When rock-salt TaC (#225) is calculated with HSE06+D3, the bulk modulus K is 375 GPa. Experimentally, it has a bulk modulus of 330 GPa (298 K, isothermal).